DFT results

When orthorhombic AsBaCaI (space group Pmm2, No. 25) is calculated with DFT-r2SCAN, the hole eff. mass (directional harmonic avg.) is 1.331 mₑ.
When tetragonal AlO6Sr2Ta (space group P4/mmm, No. 123) (at the lattice parameters of Sr2ScTaO6) is calculated with PW91 (remark: doubtful), the hole eff. mass (directional harmonic avg.) is 1.305 mₑ.
We ran DFT (LDA) on cubic O3PbZr (space group Pm-3m, No. 221) (P = 5 GPa) and found that its hole eff. mass (directional harmonic avg.) is 0.465 mₑ.
When triclinic Ge2Mg3N8Si2Sn (space group P1, No. 1) is calculated with DFT-PBEsol (remark: doubtful), the hole eff. mass (directional harmonic avg.) is 1.171 mₑ.
When ScSi2TaO8 (space group I-4m2) (+1.5% biaxial strain in the (110) plane) is calculated with DFT-PBEsol (remark: doubtful), the hole eff. mass (directional harmonic avg.) is 2.384 mₑ.
When tetragonal Ba2CaO6W (space group I4/m, No. 87) (under biaxial strain of -4.5% in the (110) plane, other dimensions fixed) is calculated with DFT (LDA) (remark: doubtful), the hole eff. mass (directional harmonic avg.) is 2.884 mₑ.
When HfZrS4 (space group P-3m1) (-1.6% uniaxial strain along [1-100]) is calculated with GLLB-SC, the hole eff. mass (directional harmonic avg.) is 0.701 mₑ.
When orthorhombic GeO6Si2 (space group C222, No. 21) ((001)-plane biaxial strain: -2%) is calculated with DFT-PBE (remark: doubtful), the hole eff. mass (directional harmonic avg.) is 2.480 mₑ.
When Y2ScInN4 (space group R3m) is calculated with DFT-PBE, the hole eff. mass (directional harmonic avg.) is 0.431 mₑ.
When KLaTi2O6 (space group Pmm2) is calculated with DFT-r2SCAN (remark: doubtful), the hole eff. mass (directional harmonic avg.) is 1.387 mₑ.
As measured, unstrained Cu2S (phase not stated) has a hole mass of 0.7 m_e (300 K). When tetragonal Cu2S (+1% uniaxial deformation along [110]) is calculated with DFT-r2SCAN (remark: doubtful), the hole eff. mass (directional harmonic avg.) is 1.001 mₑ.
We ran DFT-PBE on LiAgN2O4 (space group Cm) (remark: doubtful) and found that its hole eff. mass (directional harmonic avg.) is 2.245 mₑ.
We ran DFT-r2SCAN on hexagonal MgTe (space group P63mc, No. 186) and found that its hole eff. mass (directional harmonic avg.) is 0.514 mₑ.
We ran DFT-PBEsol on trigonal C2SiTi (space group P3m1, No. 156) and found that its hole eff. mass (directional harmonic avg.) is 0.568 mₑ.
We ran DFT-PBEsol on trigonal Ga2InS6Sc (space group P-3m1, No. 164) and found that its hole eff. mass (directional harmonic avg.) is 0.392 mₑ.
When tetragonal O5WZr (space group I4mm, No. 107) (P = 10 GPa) is calculated with DFT (LDA) (remark: doubtful), the hole eff. mass (directional harmonic avg.) is 1.729 mₑ.
When tetragonal S4SeZn5 (space group I-4m2, No. 119) ((001)-plane biaxial strain: -1.2%) is calculated with DFT-PBEsol, the hole eff. mass (directional harmonic avg.) is 0.346 mₑ, the strain energy is 1.831 meV per atom and the average in-plane normal stress (+ tensile, − compressive) is -1.126 GPa.
When TeBr2 (space group P42/mnm) is calculated with DFT (LDA), the hole eff. mass (directional harmonic avg.) is 0.664 mₑ.
We ran AM05 on monoclinic Cl3Y2 (space group C2/m, No. 12) ((001)-plane biaxial strain: +1.2%) (remark: doubtful) and found that its hole eff. mass (directional harmonic avg.) is 3.461 mₑ.
When Ba2PbTiO6 (space group P4/mmm) (at 8 GPa) is calculated with DFT-PBE, the hole eff. mass (directional harmonic avg.) is 1.198 mₑ.
When rhombohedral Al2GaInO6 (space group R3, No. 146) is calculated with mBJ (remark: doubtful), the hole eff. mass (directional harmonic avg.) is 2.041 mₑ.
We ran DFT-r2SCAN on orthorhombic Li3NbO4 (space group Pnma, No. 62) (remark: doubtful) and found that its hole eff. mass (directional harmonic avg.) is 4.127 mₑ.
When tetragonal AgHSSr (space group P4/nmm, No. 129) is calculated with DFT-r2SCAN (remark: doubtful), the hole eff. mass (directional harmonic avg.) is 1.058 mₑ.
When monoclinic GeN8Si4Sn (space group Pm, No. 6) is calculated with GFN1-xTB (tight binding), the hole eff. mass (directional harmonic avg.) is 2.431 mₑ.